Formula	Space group	Case	Theory	Remark	Result
InGa2P3	I-4m2	-1.2% biaxial strain in the (001) plane	GFN1-xTB (tight binding)	-	volume 23.2 A^3/atom
cubic diamond (C)	-	+2.25% shear strain between [001] and [110]	GFN1-xTB (tight binding)	-	energy relative to the unstrained structure 5.218 meV atom⁻¹; shearing stress 13.35 GPa
B2 CoFe	-	+2.4% biaxial strain in the (110) plane, other dimensions held	HSE06	-	frequency of the lowest Γ-point optical mode (negative values denote imaginary frequencies) 240.2 cm^-1
CaFeOTe	P21/m	on the lattice of CaFeOSe	r2SCAN+rVV10	doubtful: differences from other cells or methods may come from unequal k-meshes, smearings or other settings	maximum atom-resolved spin moment 3.152 μ_B
Lu2AgSn	Fm-3m	-	PET-OMat-S (machine-learned potential)	-	frequency of the lowest Γ-point optical mode (negative values denote imaginary frequencies) 70.44 cm^-1
CuGaSn2O6	R3	-	MS-PBEl	-	electronic density of states near the Fermi level (within about 0.2 eV) 0.776 states/eV per atom
Sc3In3AlGaN8	P2/m	-	r2SCAN	doubtful	harmonic mean of the directional hole effective masses 0.535 m0
BaSb2Al2O7	R32	-2.4% uniaxial strain along [11-20]	PET-OMat-S (machine-learned potential)	-	energy relative to the unstrained structure 2.679 meV atom⁻¹; tension-positive uniaxial stress -1.929 GPa
Ta5Al	Cmmm	-	r2SCAN	-	electronic density of states near the Fermi level (within about 0.4 eV) 0.920 states/eV per atom
Ca2CuIn	P4/mmm	-	LDA	doubtful	Fermi-surface average of vF 4.573 10⁵ m/s
Li2Zn2PSb	R3m	-	PBEsol	-	single-crystal elastic constant C44 36.44 GPa; Poisson's ratio from the Hill-averaged bulk and shear moduli 0.237; polycrystalline longitudinal elastic wave velocity vl 4.764 km s⁻¹; polycrystalline transverse sound velocity 2.797 km s⁻¹; ΘD (elastic) 352.4 K
Mo2Ru	P4/mmm	-	r2SCAN+SOC	-	electronic density of states near the Fermi level (within about 0.2 eV) 1.260 states/eV per atom